Computed values

| Formula | Symmetry | Method | Remark | Enthalpy of mixing ΔH_mix from the R-3m end members ThNF and ThNCl [meV/atom] |
|---|---|---|---|---|
| Th4N4ClF3 | Cm | r2SCAN meta-GGA | doubtful: the cell and its end members may not have kept one structure | 56.21 |